Computed values

compound	space group	functional	average volume per atom [Å^3/atom]
ordered Si₀.₅Sn₀.₅	Pmma	PBE	27.6
RbTlO	P4/nmm	PBEsol	30.8
Be2SeS	P-4m2	optB88-vdW	15.9
In5GaP3As3	P31m	PBE	27.0